Simulation summary

amorphous In-Ga oxide (In:Ga = 3:1), O atom (bonded to 3 In at 2.11 to 2.14 Å), defect-free, quenched sample 5 by LAK on r²SCAN geometries (remark: such values missed their lab check; a learned potential made the glass) → ¹⁷O quadrupole coupling constant (C_Q) 3.92 MHz
amorphous In-Zn oxide (In:Zn = 5:1), O atom (bonded to 2 In and 2 Zn at 1.97 to 2.21 Å), defect-free, quenched sample 5 by LAK on r²SCAN geometries (remark: such values missed their lab check; a learned potential made the glass) → ¹⁷O quadrupole coupling constant (C_Q) 1.71 MHz
amorphous oxide with a metal composition of In:Ga:Zn = 1:2:1, O atom (bonded to 3 Ga; 3.64 Å from the defect) at an O vacancy holding one H (charge -1; as H on metal; the missing O was bonded to 1 In, 1 Ga and 1 Zn; nearest metals Ga at 1.8 Å, Zn at 2.1 Å, In at 2.6 Å, Zn at 3.0 Å and Ga at 3.2 Å) by r²SCAN (remark: such values missed their lab check; a learned potential made the glass; it may ionize in a larger cell; metals trap two of the electrons, and in HSE06 such forms are almost never as stable as charge +1) → ¹⁷O quadrupole coupling constant (C_Q) 5.37 MHz, asymmetry parameter of the nuclear quadrupole interaction 0.55
amorphous indium zinc oxide with an atomic In:Zn ratio of 1:5, O atom (bonded to 1 In and 3 Zn at 1.96 to 2.12 Å), defect-free, quenched sample 6 by LAK on r²SCAN geometries (remark: such values missed their lab check; a learned potential made the glass; the sign means little, as η is near 1) → ¹⁷O quadrupole coupling constant (C_Q) -1.04 MHz
amorphous Ga-Zn oxide (Ga:Zn = 1:5), O atom (bonded to 4 Zn; 3.34 Å from the defect) at an O vacancy holding two H (charge 0; as two H on metals; the missing O was bonded to 4 Zn; nearest metals Zn at 1.6 Å, Zn at 2.1 Å, Zn at 2.1 Å, Zn at 2.7 Å and Zn at 3.5 Å) by HSE06 on r²SCAN geometries (remark: such values missed their lab check; a learned potential made the glass; includes a lasting rearrangement of the glass) → ¹⁷O quadrupole coupling constant (C_Q) -1.86 MHz
amorphous oxide with a metal composition of In:Ga:Zn = 4:2:3, O atom (bonded to 2 In, 1 Ga and 1 Zn; 3.28 Å from the defect) at interstitial H (charge +1; as a hydroxyl; nearest metals In at 2.6 Å, In at 2.7 Å, In at 2.8 Å, In at 2.9 Å and Ga at 3.1 Å) by HSE06 on r²SCAN geometries (remark: such values missed their lab check; a learned potential made the glass) → ¹⁷O quadrupole coupling constant (C_Q) 1.43 MHz
amorphous oxide with a metal composition of In:Ga:Zn = 1:1:2, O atom (bonded to 1 In and 2 Zn at 1.91 to 2.06 Å), defect-free, quenched sample 7 by LAK on r²SCAN geometries (remark: such values missed their lab check; a learned potential made the glass) → ¹⁷O quadrupole coupling constant (C_Q) 4.81 MHz
amorphous indium zinc oxide with an atomic In:Zn ratio of 1:3, O atom (bonded to 1 In and 3 Zn at 1.98 to 2.07 Å), defect-free, quenched sample 5 by LAK on r²SCAN geometries (remark: such values missed their lab check; a learned potential made the glass) → ¹⁷O quadrupole coupling constant (C_Q) 3.52 MHz
amorphous oxide with a metal composition of In:Ga:Zn = 2:3:1, O atom (bonded to 1 In, 1 Ga and 1 Zn; 3.18 Å from the defect) at interstitial H (charge -1; as H on metal; nearest metals Ga at 1.7 Å, Zn at 1.7 Å, Ga at 2.5 Å, In at 3.5 Å and In at 3.6 Å) by r²SCAN (remark: such values missed their lab check; a learned potential made the glass; usually not the lowest form at this charge; includes a lasting rearrangement of the glass) → ¹⁷O quadrupole coupling constant (C_Q) 5.23 MHz, asymmetry parameter of the nuclear quadrupole interaction 0.73
amorphous oxide with a metal composition of In:Ga:Zn = 3:1:2, O atom (bonded to 1 Ga and 2 Zn; 3.64 Å from the defect) at interstitial H (charge -1; as a hydroxyl; nearest metals Ga at 2.6 Å, In at 2.7 Å, In at 2.7 Å, Zn at 2.8 Å and Zn at 2.8 Å) by HSE06 on r²SCAN geometries (remark: such values missed their lab check; a learned potential made the glass; metals trap two of the electrons, and in HSE06 such forms are almost never as stable as charge +1; includes a lasting rearrangement of the glass) → ¹⁷O quadrupole coupling constant (C_Q) 5.01 MHz
amorphous oxide with a metal composition of In:Ga:Zn = 3:2:1, O atom (bonded to 3 In and 1 Zn at 2.00 to 2.22 Å), defect-free, quenched sample 5 by r²SCAN with semicore states (remark: such values missed their lab check; a learned potential made the glass) → ¹⁷O quadrupole coupling constant (C_Q) 1.00 MHz
amorphous oxide with a metal composition of In:Ga:Zn = 10:1:1, O atom (bonded to 4 In at 2.10 to 2.28 Å), defect-free, quenched sample 6 by r²SCAN with semicore states (remark: such values missed their lab check; a learned potential made the glass) → ¹⁷O quadrupole coupling constant (C_Q) -1.69 MHz